Calculated properties

formula  symmetry  system  method  surface energy γ [J/m2]
NaLu2CuSe4  P2/m  (001) surface  r²SCAN+rVV10  0.42
Ni2GaSi3  P-4m2  (201) surface, no spin  DFT (r2SCAN)  1.46
(101)-oriented Ni$_3$Mg$_4$O$_8$ surface  I4/mmm, No. 139  -  DFT (r2SCAN)  2.44
CeThZr4N8  Amm2  (113) surface  DFT (r2SCAN)  1.46
InZr4N3  P63/mmc  (0001) surface  DFT (r2SCAN)  1.88
Zn23Be2S24  P1  (01-1) surface  DFT (r2SCAN)  0.49
(103)-oriented Ga$_2$MgTe$_4$ surface  I$\bar{4}$, No. 82  -  DFT (r2SCAN)  0.40
InSiSe3  P-31m  (0001) surface  r²SCAN+rVV10  0.14
(201)-oriented Al$_{20}$Zn$_7$Mo$_9$ surface  C2/m, No. 12  -  DFT (r2SCAN)  1.90
(201)-oriented In$_4$Pt$_2$Zr$_5$ surface  Pbam, No. 55  -  DFT (r2SCAN)  1.58
(20$\bar{2}$1)-oriented CoTc$_3$ surface  P6$_3$/mmc, No. 194  -  DFT (r2SCAN)  3.01
(010)-oriented MgSc$_8$S$_{14}$H$_6$Se$_2$ surface  C2, No. 5  -  DFT (r2SCAN)  0.46
(01$\bar{1}$8)-oriented SnTe$_3$ surface  R$\bar{3}$m, No. 166  -  DFT (r2SCAN)  0.05
(112)-oriented GaGe$_2$Sb surface  I$\bar{4}$2d, No. 122  -  r²SCAN+rVV10  0.79
BaZrTeO6  P312  (0001) surface  DFT (r2SCAN)  0.72
Sc2CuAs  Pmmn  (111) surface  DFT (r2SCAN)  0.95